Ta₂NbN₃ (P-62c), (10-10) surface, 13.6 Å film by PET-MAD-S 1.6 (machine-learned potential) -> E_surf 3.07 J m⁻²
Nb₈C₇N (P-3m1) by SevenNet-0 (machine-learned potential) -> shear modulus (VRH average) 90.87 GPa, modulus of elasticity (Hill average) 247.1 GPa, highest Gamma-point phonon wavenumber of the calculated cell 640.1 cm^-1, formation energy referenced to the P63/mmc phases of NbN and NbC -10.23 meV per atom, polycrystalline Poisson's ratio ν (Hill average) 0.359, longitudinal wave velocity of the polycrystalline aggregate 7.342 km s⁻¹
HfMoN₂ (P-6m2) by PET-OMat-S (machine-learned potential) (remark: without LO-TO splitting) -> highest Γ-point phonon frequency 592 cm^-1
Hf6NiSb2 (P-62m), Bi substituting for Sb, 25% Bi by PBEsol -> lattice parameter a 7.647 Å, c 3.584 Å, average distance from the dopant site to its 9 nearest neighbors 2.987 Å, change in cell volume per atom 0.956 %
GeSb₂S₄, neutral S-on-Sb antisite (site 2 of 2) in a sheet, 28-atom cell by rev-vdW-DF2 (remark: doubtful) -> total spin moment ms of the cell 0.314 Bohr magnetons, largest on-site spin moment 0.039 Bohr magnetons
InGa2P3 (P63mc), (10-10) surface, 10.2 Å film by AM05 -> VBM depth below vacuum 4.87 eV
Mg₄H₂O₅ (P-3m1), 2D sheet, 2 layers by r2SCAN+rVV10 -> electron affinity χ 0.59 eV
ε-tantalum nitride (P-62m), (10-10) surface, 16.6 Å film by PBE -> average distance from each atom to its closest neighbor 2.090 Å, slab thickness d between the centres of the outermost atoms 14.72 Å, shortest nearest-neighbor distance 2.047 Å
double perovskite Ba₂LiReO₆ (Fm-3m) by r2SCAN -> electron band mass 1.07 mₑ
Li₃Ag₃Sn₂ (Pmmm) by PBEsol -> B0 51 GPa
LaRh₂InSb (I4mm), (100) surface, 6.6 Å film by PET-OMat-S (machine-learned potential) -> E_surf 0.99 J m⁻²
La₂Au₂SnAs (P-6m2) by PBEsol -> density of states N(E) averaged over approximately EF ± 0.2 eV 0.750 states/eV per atom
corundum-type In2O3 (R-3c), (0001) surface, 9.7 Å film by rVV10 -> VBM depth below vacuum 6.47 eV [experiment: In2O3 (Ia-3): ionisation energy 8.15 eV]
In₂Al₄PAs₅ (P3m1), Zn substitutional on Al (next to 2 Al, 3 As and 3 P), 1 in 12 by PBEsol -> lattice parameter a 3.792 Å, c 18.60 Å, average distance from the dopant site to its 8 nearest neighbors 2.677 Å, change in cell volume per atom 0.032 %
tetragonal tin monoxide by LDA -> ΔHf -1.53 eV atom⁻¹ [experiment: formation enthalpy -285.8 kJ/mol (298 K)]
Zn5S3SeTe (Imm2), neutral Zn vacancy (site 2 of 5), 30-atom cell by r2SCAN -> calculated largest gap near EF 0.697 eV, calculated HOMO-LUMO gap 0.697 eV